formula & symmetry & theory & refractive index at 589 nm (at 37° from b) & refractive index at 589 nm (at 52° from a) & refractive index at 589 nm (at 32° from c) \\
\hline
C$_{20}$H$_{22}$Mo$_{2}$N$_{2}$O$_{8}$ & P-1 & r2SCAN+rVV10 shifted to the HSE06 gap & 1.76 & 1.92 & 2.31 \\